Computed values

Within r2SCAN meta-GGA, Na4AuSn in #69 is found to have a reflectance (450 nm) of 62 %, a reflectance (550 nm) of 43 %, a reflectance (633 nm) of 42 % and a reflectance (650 nm) of 43 %.

Y2Pd4Zn5 in #69 was studied in r2SCAN meta-GGA, where its reflectance (450 nm) equals 46 %, its reflectance (550 nm) equals 53 %, its reflectance (633 nm) equals 61 % and its reflectance (650 nm) equals 62 %.

Within r2SCAN meta-GGA, Pt7Sb in #225 is found to have a reflectance (450 nm) of 56 %, a reflectance (550 nm) of 62 %, a reflectance (633 nm) of 58 % and a reflectance (650 nm) of 59 %.

Within r2SCAN meta-GGA, ScHfRh2 in #123 is found to have a reflectance (450 nm) of 31 %, a reflectance (550 nm) of 35 %, a reflectance (633 nm) of 49 % and a reflectance (650 nm) of 51 %.